Calculated properties

Compound & Symmetry & System & Functional & Remark & Result \\
\hline
RuAl & Pm-3m & P migration by the interstitial mechanism, under 1 bar each of PH3 and H2, as if the solution stayed dilute and no compound formed & r²SCAN+rVV10 + harmonic transition-state theory on rescaled r²SCAN geometries and vibrations & not checked against measurements & log₁₀[Φ/(atoms m⁻¹ s⁻¹)] at 100 °C -17.3; log₁₀[Φ/(atoms m⁻¹ s⁻¹)] at 400 °C 0.6; log₁₀[Φ/(atoms m⁻¹ s⁻¹)] at 800 °C 9.1 \\
Mo(110), with half a layer of O in threefold hollows (2×1) & - & N atom (bonded to 2 H and C, and to Mo of the surface) of intact adsorbed aniline, coverage 0.89 per nm² & PBEsol ΔSCF on r²SCAN+rVV10 geometries & its lab check passed, but had no case like this & E_B(N 1s) (E_F = 0, calibrated to one experimental line) 400.18 eV \\
hydroxylated monoclinic HfO2(-111) surface (2.3 terminal OH/nm², 2.3 bridging OH/nm²) & - & N atom (bonded to 2 C, and to Hf of the surface) of intact adsorbed pyridine, coverage = 0.76/nm2 & r²SCAN ΔSCF on r²SCAN+rVV10 geometries & not checked against measurements & core-level N 1s binding-energy shift (relative to N bonded to 2 C in gaseous pyridine) 0.55 eV; initial-state part of the N 1s shift (relative to N bonded to 2 C in gaseous pyridine) 1.96 eV; final-state (screening) part of the N 1s shift (relative to N bonded to 2 C in gaseous pyridine) -1.41 eV \\
gaseous Ru(MeCp)⁺ & - & singlet, cation of: (methylcyclopentadienyl)ruthenium & ωB97X-D3(BJ) & - & Hirshfeld charge q(Ru) 0.61 e; net Hirshfeld charge on the C₅H₄Me ligand 0.39 e \\
α-quartz SiO2 & P3221 & C on Si's site next to a vacancy of O, charge +1, spin 1/2, about C1 symmetry, nucleus: O with 2 Si at 1.62 Å, 1.62 Å from the atom with the most spin, the higher in isotropic coupling's size of 2 such & r²SCAN on HSE06 geometries & this charge is never the stable one; in a test radical the isotropic part was over 25% off the all-electron value & isotropic hyperfine interaction with the oxygen-17 nucleus -98.3 MHz; b(¹⁷O) in A∥ = a + 2b -8.48 MHz \\
indium gallium zinc oxide (InGaZnO4) & P2/m & V(O)–Zn(Ga) center, Ga and Zn ordered in rows, charge +1, on the O site with 2 Ga at 1.88 to 2.15 Å and 2 Zn at 1.97 Å, atom: Zn with 4 O at 1.94 to 2.08 Å, part of the defect & HSE06 ΔSCF on r²SCAN geometries & such values missed their lab check, which had only other elements & Zn 2p XPS chemical shift relative to the defect-free host 0.83 eV \\
polar orthorhombic (Pca21) Hf0.5Zr0.5O2 with B on 12.5% of the cation sites and compensating vacancies on 3.12% of the O sites & - & stress-free, one quasi-random Hf14Zr14B4O62 cell & r²SCAN+rVV10 & - & average effective coordination number of O 2.8; average first-shell bond length of O 1.979 Å \\
the gas-phase dissociative electron attachment e⁻ + AsH2(SMe) → AsH2⁻ + SMe & - & - & B2GP-PLYP-D3(BJ)//ωB97X-D3(BJ) & not checked against measurements & thermochemical onset at 0 K 1.28 eV \\
Ti (single atom) / pristine free-standing graphene & - & - & r²SCAN+rVV10 & this method missed its lab check & depth of the deepest binding site below the free-atom energy (positive if bound) 1.50 eV; energy of the transition state for crossing the sheet, with the free atom as zero 5.22 eV; energy relative to bulk Ti at its deepest site 3.37 eV; transition-state energy for passing through the sheet, relative to bulk Ti 10.09 eV \\
W(100) slab with a single Si-for-W substitution at 3.1 Å depth & - & - & rev-vdW-DF2 & this method missed its lab check on pure metals & reaction energy ΔE for host + Si(s) → Si-substituted host + W(s) 0.39 eV; ΔE_seg (this site minus the equivalent site at 4.6 Å depth) -0.49 eV \\
a-Si3N4 slab terminated by NH2 (4.3 nm⁻²) and NH (4.3 nm⁻²) & - & reaction [C4H10N]H* + Ru(EtCp)2 → [C4H10N]Ru(EtCp)* + EtCpH (Ru(EtCp)2 = bis(ethylcyclopentadienyl)ruthenium) at a full inhibitor layer of butylamine (bound by BuNH2 → C4H11N*; 1.7 per nm²), supercell area 1.16 nm², p_gas = 10 Pa & transition-state theory on ωB97M-V//r²SCAN+rVV10 & not checked against measurements; a spectator ligand has slipped on or left its metal; an unconfirmed saddle; its edge-sharing tetrahedra may be unusually reactive; one patch of a glass that a learned potential made; other bonds change too; the slab has a lower form; with estimated vibrations & log10 of the net turnover frequency in s⁻¹ at 150 °C, neglecting competing reactions -36.6; log10 of the net turnover frequency in s⁻¹ at 250 °C, neglecting competing reactions -29.6; log10 of the net turnover frequency in s⁻¹ at 350 °C, neglecting competing reactions -25.1 \\
the reaction CH3C(C)CH2* → CH3C(C)CH* + H* on Ru(10-11) & - & - & optB88-vdW//rev-vdW-DF2 & not checked against measurements & Δ_rE for separately adsorbed species -0.37 eV \\
solution equilibrium [In(H2O)6]^3+ + C2H8N2 <=> [In(C2H8N2)(H2O)4]^3+ + 2 H2O with water as the solvent & - & ligand, in any protonation state: ethylenediamine & PBE0-D3(BJ)/SMD//B3LYP-D4 with 12 explicit outer waters & the same calculation in ωB97M-V/SMD missed its lab check; the method's mean absolute error on like measurements is 2.2 log units; a structure keeps a stray imaginary mode & binding constant expressed as log10 K at 25 °C 13.5 \\
B–Ti pair (neutral atoms, isolated) & - & lowest electronic state found, head-on collision, vs. center-of-mass energy & scalar-relativistic Hartree-Fock & not checked against measurements & r_min at 3000 eV 0.1827 Å \\
O vacancy with 2 added H atoms near the amorphous Al2O3/amorphous InGaZnO4 interface & - & at a depth of 1.2 Å in amorphous Al2O3 from interface 1 & DFT-HSE06 & one site in one model; one charge is only metastable; the passivant doesn't stay bonded at the defect; includes a wider rearrangement of the stack; its depth differs with its charge; this method missed its lab check & defect level (+2/0) above E_V of a-InGaZnO4 3.94 eV \\
the reaction MoNBr2* → MoNBr* + Br* on Mo/N-terminated β-Mo2N(001) & - & - & harmonic transition-state theory on r²SCAN+rVV10//rev-vdW-DF2 & the same calculation in rev-vdW-DF2 missed its lab check on barriers; the saddle has no imaginary mode on a rigid slab; an earlier saddle may be higher & base-10 logarithm of the forward reaction rate constant in s⁻¹ at 200 °C 11.2; base-10 logarithm of the forward reaction rate constant in s⁻¹ at 300 °C 11.4; base-10 logarithm of the forward reaction rate constant in s⁻¹ at 400 °C 11.6; common logarithm of the rate constant of the back reaction in s⁻¹ per site, at 300 °C and unit coverages 6.8 \\